Simulation summary

Compound & Space group & Functional & Fractional change in magnetic moment per fractional change in volume & Bulk modulus of elasticity [GPa] \\
\hline
Mn1 Pd6 Zn1 & P4/mmm & r2SCAN meta-GGA & 0.28 & 166 \\
Co1 Fe8 & I4/mmm & r2SCAN meta-GGA & 0.51 & 182 \\